{"formula": "Ca2TiCrO6", "sg": "P4/mmm, No. 123", "xc": "PW91", "remark": "doubtful: it includes the strain energy of another functional's geometry", "ΔEf [eV/atom]": -2.82}
{"formula": "SnNbS2Se2", "sg": "P3m1, No. 156", "xc": "PBE+D3(BJ)", "ΔEf [eV/atom]": -0.57}
{"formula": "Pt2PdSi", "sg": "P21/m, No. 11", "xc": "r2SCAN+rVV10", "remark": "doubtful: it includes the strain energy of another functional's geometry", "ΔEf [eV/atom]": -0.42}
{"formula": "Sn4Ge3Si5", "sg": "Cm", "xc": "revPBE", "ΔEf [eV/atom]": 0.19}
{"formula": "YSc4N5", "sg": "Immm, No. 71", "xc": "PBE", "ΔEf [eV/atom]": -1.85}
{"formula": "ordered Mg0.5Cd0.25Zn0.25O", "sg": "Pm, No. 6", "xc": "AM05", "ΔEf [eV/atom]": -1.91}
{"formula": "ordered Sn0.4Si0.6C", "sg": "R3m, No. 160", "xc": "PBE", "ΔEf [eV/atom]": 0.41}
{"formula": "Si5C3Ge2", "sg": "P3m1", "xc": "PET-MAD-S 1.6 (machine-learned potential)", "ΔEf [eV/atom]": 0.17}
{"formula": "Mg2InAlO5", "sg": "P63/mmc, No. 194", "xc": "PBEsol", "ΔEf [eV/atom]": -2.51}
{"formula": "Zn2Si2C3", "sg": "R3m", "xc": "optB88-vdW", "ΔEf [eV/atom]": 0.47}
{"formula": "BaCaGe2O6", "sg": "P4/mmm", "xc": "MACE-MPA-0 (machine-learned potential)", "ΔEf [eV/atom]": -2.26}
{"formula": "Sc5N4P", "sg": "C2/m", "xc": "PBE", "ΔEf [eV/atom]": -1.69}
{"formula": "Sr2TiPbO6", "sg": "I4/m, No. 87", "xc": "SevenNet-l3i5+D3(BJ) (machine-learned potential)", "ΔEf [eV/atom]": -2.50}
{"formula": "HfMoCN", "sg": "R3m, No. 160", "xc": "PBEsol", "ΔEf [eV/atom]": -0.89}
{"formula": "Ge2SiN4", "sg": "Cc, No. 9", "xc": "PET-OMat-S (machine-learned potential)", "ΔEf [eV/atom]": -0.38}
{"formula": "GaIn2BN4", "sg": "Pm, No. 6", "xc": "PET-OMat-S (machine-learned potential)", "ΔEf [eV/atom]": -0.09}